Calculated properties

At the DFT (PBEsol) level, the Hf-Ti-Fe compound HfTiFe$_2$ (P4/mmm, no. 123) shows a shear modulus of 94 GPa and a Young's modulus of 243 GPa.
At the r2SCAN meta-GGA level, thallium tantalum niobium oxide (TlTaNb$_{12}$O$_{33}$) (Pmmm, no. 47) shows a shear modulus of 35 GPa and a Young's modulus of 91 GPa.